Calculated properties

Zr2CoNi(0 1 0) surface (space group P2_1/m, No. 11), t_film = 4.0 Å; HSE06; theoretical bandgap energy 0.00 eV
Mo9Pt2Ag (space group P2/m, No. 10), neutral Ag-on-Pt antisite, 24-atom supercell, elemental reference states; PBEsol; ΔE_f 1.99 eV
Ga2Te5 (space group Cmc21), sheet, 2 layers; HSE06+D3; mean distance to the closest neighbouring atom 2.658 Å; vertical height h between the lowest and highest atoms 10.91 Å; mean spacing of neighbouring layers 6.849 Å
ScAgSn(11-20) surface (space group P-6m2, No. 187), t_film = 11.7 Å; r2SCAN; surface energy 1.12 J m-2
Mg2CdHgTe3Se (space group P1); PBEsol; electron effective mass 0.11 m₀
Ru2PtAg (space group Cm, No. 8), neutral Ru-on-Pt antisite, 36-atom supercell, elemental reference states; r2SCAN; ΔE_f 0.63 eV
In2BiS4 (space group Imma, No. 74); LDA; electronic density of states near the Fermi level (within about 0.4 eV) 0.253 states/eV per atom
Pd2OCl2 (space group I4_1/amd, No. 141), neutral vacant Pd site, 30 atoms per supercell; r²SCAN+rVV10; net magnetic moment of the simulation cell (spin only) 1.998 Bohr magnetons; maximum spin magnetic moment on a single atom 0.319 Bohr magnetons
Ba2InGa3Ge4 (space group P-4m2, No. 115); HSE12s; electronic density of states near the Fermi level (within about 0.4 eV) 0.301 states/eV per atom
Hf3SnSSe7 (space group P3m1, No. 156), neutral Sn-on-Hf antisite (site 3 of 3), 36-atom supercell, elemental reference states; r²SCAN+D3(BJ); ΔE_f 3.84 eV
Ti4MoAl3 (space group P4/mmm, No. 123), neutral vacant Ti site, 32-atom supercell, elemental reference states; HSE06 (remark: doubtful: it includes the strain energy of another functional's geometry); ΔE_f 1.83 eV
Zr3Se2(1 0 0) surface (space group I4/mmm, No. 139), t_film = 3.7 Å; PET-MAD-S 1.6 (machine-learned potential); surface energy 1.64 J m-2
FeRh2In(1 1 0) surface (space group Fm-3m, No. 225), t_film = 8.7 Å; HSE06; electronic density of states near the Fermi level (within about 0.2 eV) 0.357 states/eV per atom; spin polarisation in the vicinity of the Fermi level -3.34 %; maximum spin magnetic moment on a single atom 3.711 Bohr magnetons
CsCaBr3 (space group Cmcm, No. 63); r²SCAN+D3(BJ); volume 35.2 Å3/atom
Hf4Zr2TiN7 (space group R3m, No. 160); SCAN; electronic density of states near the Fermi level (within about 0.4 eV) 0.322 states/eV per atom
Ti3Co2RuSi3 (space group Amm2, No. 38); SevenNet-0 (machine-learned potential); Voigt–Reuss–Hill shear modulus 47.13 GPa; polycrystalline Young's modulus (Hill) 130.4 GPa; highest zone-center phonon frequency of the computed cell 403.5 1/cm; Poisson's ratio (Hill) 0.384; polycrystalline longitudinal sound velocity 6.383 km/s; transverse wave speed c_T in a polycrystalline solid 2.775 km/s
α-NbO2, neutral vacant O site (site 4 of 4), O-rich case, periodic cell with 48 atoms; MACE-MPA-0 (machine-learned potential); ΔE_f 5.14 eV
Pb3Sn2S4Se (space group I4mm, No. 107); HSE06; cell parameter a 4.207 Å; c-axis lattice parameter 30.13 Å; crystal density 6.640 g/cc; mean distance to the closest neighbouring atom 2.797 Å; shortest nearest-neighbor distance 2.667 Å
Rh3In (space group Pmmn), (100) surface, 9.0 Å film; PET-MAD-S 1.6 (machine-learned potential); surface energy 1.64 J m-2
Hf2TiSe6, neutral Hf-on-Ti antisite in a sheet, 36 atoms per supercell; HISS; ionisation energy 6.29 eV
Ba3SnS4 (space group Pmm2, No. 25), neutral vacant S site (next to 6 Ba), 32 atoms per supercell; r2SCAN (remark: doubtful: the moment doesn't fit the electron count, so bands are partly filled on this k-mesh); net magnetic moment of the simulation cell (spin only) 0.953 Bohr magnetons; maximum spin magnetic moment on a single atom 0.025 Bohr magnetons
Cu4Ni2SiGeO10 (space group Cm); PBEsol+DMFT; largest persistent d-electron local moment in the paramagnet 1.886 Bohr magnetons; maximum equal-time d-shell moment 1.916 Bohr magnetons
Nb4GeC2Sb(11-20) surface (space group P-6m2, No. 187), t_film = 6.5 Å; PBEsol; WF 4.07 eV
Pd3Sb2S2 (space group I2_13, No. 199), neutral Pd-on-Sb antisite, 28 atoms per supercell; HSE06 (remark: doubtful: the cells may differ in a second way, such as a distortion that only some of them made, so their differences needn't come from the stated change); electronic density of states near the Fermi level (within about 0.4 eV) 0.247 states/eV per atom
Ti6CuSe2 (space group P-62m, No. 189); PBEsol; volume 15.3 Å3/atom
Sc5SiS5 (space group C2/m, No. 12), neutral vacant Sc site (site 3 of 3), 44-atom supercell, elemental reference states; r2SCAN; ΔE_f 4.38 eV
CuCo2Te4 (space group I41/amd), neutral Cu interstitial, 28-atom cell; r2SCAN; electronic density of states near the Fermi level (within about 0.4 eV) 0.330 states/eV per atom
Sc8Ta (space group I4/mmm), neutral Sc vacancy (next to 11 Sc and 1 Ta), 27-atom cell; r²SCAN+SOC; electronic density of states near the Fermi level (within about 0.4 eV) 1.407 states/eV per atom
WCoPt2(1 0 0) surface (space group I4/mmm, No. 139), t_film = 5.7 Å; PBEsol; maximum spin magnetic moment on a single atom 1.539 Bohr magnetons
Sr5AgZn4 (space group P4/mmm, No. 123); HSE06; electronic density of states near the Fermi level (within about 0.2 eV) 0.613 states/eV per atom
BaCaIr2N2 (space group P-4m2); HSE06; electronic density of states near the Fermi level (within about 0.4 eV) 0.209 states/eV per atom
CeCoGeH (space group P4/nmm); HISS; electronic density of states near the Fermi level (within about 0.2 eV) 0.480 states/eV per atom